crystal & symmetry & system & method & remark & result \\
\hline
Cu2MgGeSe4 & I-42m & electrons & r2SCAN + spin-orbit coupling & The undoped crystal's own electrons and holes change the coefficient by 10 μV/K or more up to 10¹⁸ per cm³ at 600 K and up to 10¹⁹ at 900 K, and the second set's often at heavier doping and lower temperature too. Those values hang on the gap, and on giving electrons and holes the same relaxation time. r2SCAN usually makes a gap too narrow. HSE06 gives these bands a gap of 1.15 eV & thermoelectric power (TEP) at 600 K with doping of 1e+18 per cubic centimetre -299 uV/K; thermoelectric power (TEP) at 600 K with doping of 1e+19 per cubic centimetre -158 uV/K; thermoelectric power (TEP) at 600 K with doping of 1e+20 per cubic centimetre -106 uV/K \\
CoAsO$_{4}$ & I4$_{1}$md, #109 & conduction electrons & HSE06 + spin-orbit coupling & - & thermoelectric power (TEP) at 600 K with doping of 1e+18 per cubic centimetre -497 uV/K; thermoelectric power (TEP) at 600 K with doping of 1e+19 per cubic centimetre -304 uV/K; thermoelectric power (TEP) at 600 K with doping of 1e+20 per cubic centimetre -149 uV/K; thermoelectric power (TEP) at 600 K with doping of 1e+21 per cubic centimetre -112 uV/K \\